DFT results

Q: What does MS2 give for In2TaNbO8 (space group P2)?
A: The alloy formation enthalpy from the P2/c parent compounds InNbO4 and InTaO4 is -0.018 meV atom⁻¹.